| Compound | Symmetry | Method | Result |
|---|---|---|---|
| NaGeON | No. 33 | hybrid DFT (HSE06) | formation energy per atom -1.0 eV atom⁻¹ |
| Ba4La2Fe3CrO12F2 | Pmma | r²SCAN+U | mass per unit volume 6.24 g/cm³; decomposition energy ΔEd (compound minus competing phases) 8 meV/atom |